First-principles data

r2SCAN meta-GGA gives a (001) slab of Ni5Zn2Al (space group I4/mmm, tetragonal) (top layer half a plane of Zn, then 2 Ni) a work function Φ of 4.2 eV.
r2SCAN meta-GGA gives a (100) slab of ScIrGe (space group Pnma, orthorhombic) (top layer Sc, then Ir) a work function Φ of 2.9 eV.
r2SCAN meta-GGA gives the (101) surface of La9Ru4In5 (space group I4/mmm) (ending in La over In) a work function Φ of 2.5 eV.
r2SCAN meta-GGA predicts that the (01-12) surface of Er2Rh3Si (space group R-3m) (ending in RhSi over Er) has a work function Φ of 4.1 eV.
r2SCAN meta-GGA gives a (20-1) slab of Sr2ScIrO6 (space group C2/m, monoclinic) (top layer Sc, then 2 O) a work function Φ of 2.1 eV.
r2SCAN meta-GGA gives a (001) slab of Zr5MnZn4 (space group P4/mmm, tetragonal) (top layer Zr, then Mn) a work function Φ of 3.5 eV.
r2SCAN meta-GGA predicts that a (201) slab of Sr2Ru3O10 (space group P-1, triclinic) (top layer RuO4 (out of Ru2O10), then O) has a work function Φ of 5.1 eV.
r2SCAN meta-GGA gives a (110) slab of CuMg3O4 (space group Pm-3m, cubic) (top layer CuMgO2, then Mg2O2) a work function Φ of 5.1 eV.
r2SCAN meta-GGA gives a (110) slab of Fe5Ga3 (space group Cmmm, orthorhombic) (top layer half a plane of FeGa, then FeGa and 2 Fe) a work function Φ of 4.5 eV.
r2SCAN meta-GGA predicts that a (010) slab of MnFeAl12 (space group Amm2, orthorhombic) (top layer 4 Al, then MnFeAl4) has a work function Φ of 3.9 eV.
r2SCAN meta-GGA gives a (211) slab of UCo (space group I213, cubic) (top layer UCo, then UCo and Co) a work function Φ of 3.6 eV.
r2SCAN meta-GGA predicts that the (01-12) surface of K8Na3Tl13 (space group R-3m) (ending in K over Tl) has a work function Φ of 2.4 eV.